Within r²SCAN on r²SCAN+rVV10 geometries, a C atom (in CH3O3S; bonded to 3 H and S) of the adsorbed product of the step OH* + MeSO3H → O3SMe* + H2O on hydroxylated m-HfO2(-111) with terminal and bridging OH coverages of 2.3 and 2.3 nm⁻² (surface concentration Γ = 0.76 nm⁻²) (remark: the product may have lower forms) is found to have a ground-state q_Bader(C) of -0.19 e, a Bader atomic charge q(C) in the core-hole final state, hole charge counted of -1.18 e and an adsorbate Bader electron gain in the core-hole state (overstates charge transfer) of 0.12.
An In atom (with a share of the trapped electrons; neighbours O at 2.22, 2.33 and 2.38 Å; nearest metal Zn at 3.20 Å; 1.74 Å from the defect) at an O vacancy (charge 0; the missing O was bonded to 2 In and 1 Zn; nearest metals In at 1.7 Å, Zn at 2.0 Å, In at 2.2 Å, In at 3.1 Å and Zn at 3.8 Å) in amorphous In-Zn oxide (In:Zn = 1:1) was studied in LAK on r²SCAN geometries (remark: such values missed their lab check, which had only other elements; a learned potential made the glass), where its C_Q (e²qQ/h) of ¹¹⁵In equals -257 MHz and its quadrupolar asymmetry parameter ηQ equals 0.58.
An O atom (bonded to 3 In and 1 Zn; 2.60 Å from the defect) at an O vacancy holding two H (charge +2; as one H on metal and a hydroxyl; the missing O was bonded to 3 In and 1 Zn; nearest metals Zn at 1.9 Å, In at 2.1 Å, In at 2.2 Å, In at 2.4 Å and In at 3.6 Å) in amorphous mixed oxide of indium, gallium and zinc in the atomic proportions 4:1:1 was studied in HSE06 on r²SCAN geometries (remark: such values missed their lab check; a learned potential made the glass), where its C_Q(¹⁷O) equals 4.59 MHz.
gaseous AlH(AsH3) (name: (arsine)hydridoaluminium) was studied in ωB97M-V without VV10//ωB97X-D3(BJ), where its permanent dipole moment equals 2.23 D.
Within transition-state theory on rev-vdW-DF2//r²SCAN+rVV10, the reaction Hf(NMe2)4 → C8H23HfN4* + H* (by C-H scission; Hf(NMe2)4 = tetrakis(dimethylamido)hafnium) at a full inhibitor layer of (dimethylamino)dimethyl(octyl)silane (bound by SiMe2(nOct)(NMe2) → SiC12H28N* + ½ H2; 1.3 per nm²), less one molecule per cell, on clean Cu(111) (1.48 nm² supercell, gas pressure 10 Pa) (remark: not checked against measurements; assumes that the H is carried off; with estimated vibrations) is found to have a log10(r_net / s⁻¹) per site at 150 °C, competing reactions neglected of -1.1, a log10(r_net / s⁻¹) per site at 250 °C, competing reactions neglected of -1.9 and a log10(r_net / s⁻¹) per site at 350 °C, competing reactions neglected of -2.4.
Within r²SCAN+rVV10, a C atom (bonded to 3 H and In; one of 3 alike) of intact adsorbed InMe3 on O-terminated TiN(111) (1 ML of O on the sites of the next N layer, with H on one third of the O atoms) (surface concentration Γ = 1.08 nm⁻²) (remark: an idealized termination) is found to have a smallest bond length d(C–H) of 1.09 Å, a longest C–H bond of 1.10 Å, a bond length d(C-In) of 2.19 Å and a height above the topmost non-hydrogen atom of the adsorbate-free surface of 2.8 Å.
Y2MgCu2 (space group P4/mbm) (r2SCAN structure) was studied in DFT-PBEsol, where its (ρ₀λ)_a, constant mean free path equals 12.0 ×10⁻¹⁶ Ω m², its ρ₀λ product along c (constant mean free path approximation) equals 13.0 ×10⁻¹⁶ Ω m² and its ρ·λ (constant-MFP model, with ρ taken as 3/Tr σ) equals 12.3 ×10⁻¹⁶ Ω m².
the O-site Cl dopant in low-density a-InGaZnO4 (5.53 g/cc) (O site coordinated by two Zn (2.07, 2.17 Å) and two In (2.09, 2.15 Å) in the pristine host) was studied in HISS (remark: a learned potential made the glass; not checked against measurements; one site in one model), where its (+/-) level's depth below the conduction band minimum equals -0.28 eV.
Within r²SCAN with semicore states, an O atom (bonded to 2 In, 1 Ga and 1 Zn at 1.87 to 2.36 Å) in amorphous mixed oxide of indium, gallium and zinc in the atomic proportions 1:3:2 (sample 5, generated by quenching, no defect introduced) (remark: such values missed their lab check; a learned potential made the glass) is found to have a C_Q(¹⁷O) of -2.84 MHz.
Within DFT-r2SCAN, tin on an arsenic site at an antiphase domain boundary lying on (110) in AlAs (space group F-43m) (with an in-plane translation away from the ideal structure, q = -1) (remark: not checked against measurements; the reference site may not be converged) is found to have a segregation energy at the site closest to the fault plane (negative = bound) of -0.842 eV.
Within r²SCAN molecular dynamics, one impact of a neutral 25 eV He atom on clean W(100) (incidence along the surface normal, impact parameter 0.53 Å with respect to first-layer W and 1.73 Å with respect to W at 1.5 Å depth, surface temperature 0 K, depth counted downward from the top host atom) (remark: one trajectory, not a mean) is found to have a r(projectile–nearest atom) at t = 13.1 fs of 2.11 Å, a r(projectile–nearest atom) at t = 17.1 fs of 2.16 Å, a r(projectile–nearest atom) at t = 20.9 fs of 2.15 Å, a r(projectile–nearest atom) at t = 24.8 fs of 2.83 Å and a r(projectile–nearest atom) at t = 28.6 fs of 3.77 Å.
Within ωB97M-V//ωB97X-D3(BJ), the gas-phase dissociative ionization e⁻ + SbCl2(OEt) → SbCl(OEt)⁺ + Cl + 2 e⁻ (remark: not checked against measurements) is found to have a reaction threshold energy from thermochemistry at 0 K of 11.08 eV.
F at the Ir/TiN coincidence phase boundary with (111) planes facing each other and N-terminated TiN (interfacial solute density of one atom per 1.02 nm², 16:13 surface cells in coincidence at 13.9°, TiN side strained by 0.8% and 0.8%) was studied in DFT-PBEsol (remark: not checked against measurements; an idealized interface, with no sites tried inside the TiN), where its impurity segregation energy from substitutional solution in bulk iridium, energetically most favourable site (negative if bound) equals -3.24 eV.
Within ωB97M-V//ωB97X-D3(BJ), the gas-phase dissociation TiClBr2⁺ → TiBr2 + Cl⁺ (remark: not checked against measurements; unsure, as CCSD(T) disagrees) is found to have a 0 K dissociation energy of 8.28 eV.
An O atom (bonded to 2 In, 1 Ga and 1 Zn; 2.99 Å from the defect) at an O vacancy holding one H (charge -1; as H on metal; the missing O was bonded to 2 In and 1 Ga; nearest metals In at 2.0 Å, In at 2.3 Å, Ga at 2.4 Å, Ga at 3.0 Å and Zn at 3.5 Å) in amorphous In-Ga-Zn oxide (In:Ga:Zn = 3:1:2) was studied in HSE06 on r²SCAN geometries (remark: such values missed their lab check; a learned potential made the glass; metals trap two of the electrons, and in HSE06 such forms are almost never as stable as charge +1), where its C_Q(¹⁷O) equals 3.47 MHz.
Within ωB97M-V//ωB97X-D3(BJ), gaseous Ti(NEt2)⁺ (triplet, rearranged, cation of: (diethylamido)titanium) (remark: the singlet is spin-contaminated, so the true gap is probably about twice this) is found to have a singlet–triplet splitting ΔEST (singlet minus triplet, no ZPE) of 0.37 eV.
The reaction SiHCl3(g) → SiCl3* + H* (dissociative adsorption; SiCl3 goes to the C atom and H to the Si atom) at an atom of a step's edge and a top atom bonded to it (bare Si and bare C) on otherwise H-covered 4H-SiC(000-1) with bilayer steps (2.62 nm² cell) was studied in transition-state theory on r²SCAN+rVV10 (remark: this method missed its lab check on barriers), where its log10 of the reaction rate per free site in s⁻¹ from the gas at 1 Torr and 1100 °C equals 2.1, its log10 of the reaction rate per free site in s⁻¹ from the gas at 1 Torr and 1350 °C equals 2.1, its log10 of the reaction rate per free site in s⁻¹ from the gas at 1 Torr and 1600 °C equals 2.1, its log10 of the rate coefficient in s⁻¹ for crossing the barrier out of the adsorbed state at 1100 °C equals 11.3, its log10 of the rate coefficient in s⁻¹ for crossing the barrier out of the adsorbed state at 1350 °C equals 11.4 and its log10 of the rate coefficient in s⁻¹ for crossing the barrier out of the adsorbed state at 1600 °C equals 11.5.
Within DFT-r2SCAN, Ga on Ge's site next to a vacancy of O in rutile GeO2 (space group P42/mnm) (charge +1) (remark: such values missed their lab check) is found to have an initial-state ΔEB(O 1s) w.r.t. perfect crystal (mean of 2 atoms at r = 2.9 Å from defect center, highest-valued of 3 site types at this r) of 0.64 eV, a ΔEB(Ge 2p) w.r.t. perfect bulk (initial-state approx., 1 atom, 2.9 Å from defect center) of 0.68 eV, an initial-state O 1s core-level shift (CLS) in binding energy vs. pristine bulk, mean over 2 atoms 3.5 Å from the defect centre of 0.67 eV, a ΔEB(Ge 2p) w.r.t. perfect bulk (initial-state approx., 1 atom, 3.6 Å from defect center) of 0.01 eV, a ΔEB(O 1s) w.r.t. perfect bulk (initial-state approx., 1 atom, 3.7 Å from defect center) of 0.49 eV and a ΔEB(O 1s) w.r.t. perfect bulk (initial-state approx., 1 atom, 4.2 Å from defect center) of 0.63 eV.
Within r²SCAN+SOC + Boltzmann transport with a constant mean free path, cementite-type Pd3Si (r2SCAN cell and atomic positions, with b > a > c) (remark: the same calculation in r2SCAN missed its lab check) is found to have an ordinary Hall effect (OHE) coefficient in a weak a-axis magnetic field at 295 K (negative for electrons) of 7.69 ×10⁻¹⁰ m³/C, an ordinary low-field Hall coefficient RH for B ∥ b at 295 K (negative for electrons) of -13.2 ×10⁻¹⁰ m³/C, an ordinary Hall coefficient R0 in the low-field limit (T = 295 K, H ∥ c, negative for electrons) of 4.29 ×10⁻¹⁰ m³/C and a directionally averaged low-field Hall coefficient R0 at T = 295 K of -0.407 ×10⁻¹⁰ m³/C.
Na on Mg's site next to a vacancy of O in MgO (space group Fm-3m) (in its lowest form at each charge) was studied in DD-r²SCAN (remark: the supercell may bias an open shell's anisotropy; not checked against measurements), where its lowest principal elastic dipole moment at charge 0 (positive sign: defect expands the lattice) equals 4.0 eV, its P2 (q = 0), elastic dipole tensor eigenvalue with P1 ≤ P2 ≤ P3 (positive for expansion) equals 7.8 eV and its elastic dipole tensor, max. principal value (q = 0, > 0 for expansion) equals 7.8 eV.
Within optB88-vdW//rev-vdW-DF2, AlH3F(a) + RuF4(a) → RuHF4(a) + AlH2F(a) on a Ru(0001) surface (remark: the same calculation in rev-vdW-DF2 missed its lab check; only an estimate, as no saddle converged) is found to have an activation barrier from reactants adsorbed at infinite separation of 1.71 eV.
An O atom (bonded to 4 In at 2.07 to 2.39 Å) in amorphous mixed oxide of indium, gallium and zinc in the atomic proportions 2:1:1 (sample 2, generated by quenching, no defect introduced) was studied in DFT-r2SCAN (remark: such values missed their lab check; a learned potential made the glass), where its C_Q(¹⁷O) equals -4.31 MHz and its quadrupolar asymmetry parameter ηQ equals 0.65.
The initial uptake of tricarbonyl(2,3-dimethylbutadiene)ruthenium after the inhibitor acetylacetone (enol) (100 Pa; a full layer wherever it stays) on bare Ru(0001) versus amorphous Si3N4 with 4.3 NH2 and 4.3 NH per nm² (precursor at 10 Pa) was studied in transition-state theory on rev-vdW-DF2//r²SCAN+rVV10 (no better than guessing on published processes) (remark: this method missed its lab check on sticking probabilities; first steps on ideal surfaces, not a film's selectivity; one patch of a glass that a learned potential made; the slab has a lower form; this approach missed its lab check on selectivity; uptake on Ru(0001) may be too high), where its log10 of the uptake rate ratio of Ru(0001) to Si3N4 at 150 °C equals -3.3, its log10 of the uptake rate ratio of Ru(0001) to Si3N4 at 250 °C equals -3.2 and its log10 of the uptake rate ratio of Ru(0001) to Si3N4 at 350 °C equals -3.1.
an extra Cu atom in amorphous InGaZnO4 (charge +2, Fermi level at mid-gap, mean over cells' lowest sites) was studied in r²SCAN+rVV10 on r²SCAN geometries (remark: not checked against measurements; a learned potential made the glass), where its formation energy with μ_Cu = E(bulk Cu) equals -1.00 eV and its solution energy referenced to the isolated Cu atom equals -5.14 eV.